Calculated properties

| Formula | Space group | System | Method | Remark | Result |
|---|---|---|---|---|---|
| IrPt4Pd3 | I4/mmm | - | PET-OMat-S (machine-learned potential) | - | enthalpy of formation 0.00 eV atom⁻¹ |
| SnRa2 | Fm-3m, cubic | (111) face, 19.6 Å film | DFT-PBEsol | - | work function φ 2.05 eV |
| Li2KF3 | I4/mmm, tetragonal | - | DFT-PBEsol | - | lowest optical phonon frequency at Γ (imaginary shown as negative) 87.50 cm^-1 |
| Hg2Cd2SeTe3 | Amm2, orthorhombic | antimony atom occupying a tellurium lattice site (SbTe) (site 2 of 2), 1 in 12 | DFT-r2SCAN | - | a 4.543 Å; b 9.147 Å; lattice parameter c 12.97 Å; mean dopant–neighbour distance over the 4 closest atoms 2.731 Å; ΔV_atom/V_atom -0.264 % |
| NiAl7Pd6Pt2La4 | Amm2, orthorhombic | middle pair | DFT-r2SCAN | - | closest separation of the Ni atom pair 4.339 Å |
| La3B4 | Immm, orthorhombic | - | DFT-r2SCAN | - | cell volume per atom 19.8 A^3/atom |
| Pt4La4Sr | - | slab model of the (100) surface, about 10 Å thick (on the ordered crystal's own axes) | HISS | - | theoretical band gap 0.00 eV |
| Cs2MnZnF6 | Fm-3m | Al substituting for Zn, 1 in 4 | DD-RSH-CAM | doubtful: the moment doesn't fit the electron count, so bands are partly filled on this k-mesh | theoretical largest eigenvalue gap in the neighborhood of the Fermi level 6.859 eV; theoretical electronic gap between occupied and empty levels 0.000 eV; net spin magnetisation per cell 20.75 Bohr magnetons; largest local spin magnetic moment μ_spin 4.621 Bohr magnetons |
| CrCdO6I | P312 | (11-20) surface, 5.1 Å film | DFT-r2SCAN | not the ground state | total magnetic moment per atom 0.11 μB/atom |
| HfCa6Se5S3 | Fmm2, orthorhombic | - | DFT-PBEsol | - | hole effective mass m_h* harmonically averaged over directions 0.545 m_e; polycrystalline shear modulus in the Voigt-Reuss-Hill approximation 32.15 GPa; Young's modulus (Voigt–Reuss–Hill average) 79.04 GPa; highest Gamma-point phonon wavenumber of the calculated cell 280.8 cm^-1; mixing enthalpy with respect to Fm-3m Ca6HfS8 and Fm-3m Ca6HfSe8 9.310 meV atom⁻¹; Poisson's ratio from the Hill-averaged bulk and shear moduli 0.229 |
| Pd2PtTe3Se3 | R3, rhombohedral | 2D sheet, 1 layer | r2SCAN+D3(BJ) | doubtful | conduction band minimum below the vacuum level 4.18 eV |
| Rh2LaSi2N | I4/mmm, tetragonal | - | PET-OMat-S (machine-learned potential) | - | polycrystalline shear modulus in the Voigt-Reuss-Hill approximation 71.33 GPa; Young's modulus (Voigt–Reuss–Hill average) 186.0 GPa; elastic stiffness coefficient c11 214.3 GPa; elastic stiffness coefficient c12 123.1 GPa; elastic stiffness coefficient c13 113.7 GPa; elastic stiffness coefficient c33 308.1 GPa |
| GaBiO3 | Cm, monoclinic | - | DFT-HSE06 | - | cell volume per atom 13.2 A^3/atom |
| Na2ScSbS4 | P2/m | - | DFT-PBEsol | - | polycrystalline shear modulus in the Voigt-Reuss-Hill approximation 31.81 GPa; Young's modulus (Voigt–Reuss–Hill average) 78.94 GPa; Poisson's ratio from the Hill-averaged bulk and shear moduli 0.241; polycrystalline longitudinal sound velocity 5.266 km/s; transverse wave speed c_T in a polycrystalline solid 3.078 km/s; Θ_D (elastic) 367.9 K |
| BaNa4As2 | R-3m, rhombohedral | (11-20) face, 12.5 Å film | DFT-HSE06 | - | theoretical band gap 0.92 eV |
| AlGa3In4P8 | Pm, monoclinic | - | MS-PBEl | - | theoretical largest eigenvalue gap in the neighborhood of the Fermi level 1.352 eV; theoretical electronic gap between occupied and empty levels 1.352 eV |
| Rb2HgGeSe4 | I-4 | (100) surface, 3.9 Å film | DFT-HSE06 | - | theoretical band gap 2.33 eV |
| Al3Au4La2Si | P-4m2, tetragonal | zinc atom occupying a gold lattice site (ZnAu) (site 1 of 3), 1 in 16 | HLE17 | - | near-Fermi-level density of states (DOS, window half-width ≈ 0.4 eV) 0.933 states/eV per atom |
| Sc2LaNO2 | P-3m1, trigonal | (11-20) face, 6.4 Å film | DFT-PBEsol | - | near-Fermi-level density of states (DOS, window half-width ≈ 0.2 eV) 0.439 states/eV per atom |
| Hf2PtAl2 | P4/mbm | Zn substituting for Al, 1 in 16 | MACE-MPA-0 (machine-learned potential) | - | energy of substitution 0.27 eV |
| ZnRhSb | F-43m, cubic | (110) face, 4.3 Å film | DFT (LDA) | doubtful: it includes the strain energy of another functional's geometry | γ_surf 1.11 J/m^2 |
| Mg2Rh | P-62m | (10-10) surface, 12.9 Å film | DFT-PBEsol | - | near-Fermi-level density of states (DOS, window half-width ≈ 0.2 eV) 0.353 states/eV per atom |
| PtCu2Al2 | P3m1 | - | DFT-PBEsol | - | near-Fermi-level density of states (DOS, window half-width ≈ 0.2 eV) 0.317 states/eV per atom; polycrystalline shear modulus in the Voigt-Reuss-Hill approximation 57.17 GPa; Young's modulus (Voigt–Reuss–Hill average) 150.9 GPa; elastic stiffness coefficient c11 217.7 GPa; elastic stiffness coefficient c12 111.7 GPa; elastic stiffness coefficient c13 77.46 GPa |
| Pb2Ca2TeS3 | I4/mmm, tetragonal | - | DFT-r2SCAN | - | bulk modulus K 52 GPa |
| ordered In0.75Ga0.25N | R-3m, rhombohedral | (11-20) face, 6.4 Å film | HSE12s | doubtful | work function φ 5.00 eV |
| Al3Au2Y | P6/mmm, hexagonal | neutral vacant aluminum site (VAl), 54-atom cell | DFT-HSE06 | - | near-Fermi-level density of states (DOS, window half-width ≈ 0.4 eV) 0.242 states/eV per atom |
| Sn4TiS5Se5 | - | neutral antisite sulfur on the selenium sublattice (SSe) (site 5 of 5) in a sheet, 30-atom cell, from the pure elements | PET-OMat-S (machine-learned potential) | - | ΔE_f -0.10 eV |
| lithium indium double tungstate | C2/c, monoclinic | zinc atom occupying a lithium lattice site (ZnLi), 1 in 4 | r2SCAN+D3(BJ)-ATM+SOC | doubtful: it includes the strain energy of another functional's geometry | energy of substitution 2.61 eV |
| Cd3Zn2S5 | - | (100) film, about 8 Å thick ({110} on the underlying cubic axes), with O for the outermost S | DFT-PBEsol | - | conduction band minimum below the vacuum level 4.68 eV |
| BaSrPdAg | F-43m | neutral Ag vacancy, 32-atom cell, from the pure elements | DFT (LDA) | doubtful: it includes the strain energy of another functional's geometry | ΔE_f 0.36 eV |
| AuHf3N | R-3m, rhombohedral | carbon atom occupying a nitrogen lattice site (CN), 1 in 7 | DFT-r2SCAN | - | near-Fermi-level density of states (DOS, window half-width ≈ 0.4 eV) 0.492 states/eV per atom |
| In4CuPd15 | P4/mmm, tetragonal | neutral vacant palladium site (VPd) (site 3 of 6), 40-atom cell, from the pure elements | DFT-PBEsol | - | ΔE_f 1.28 eV |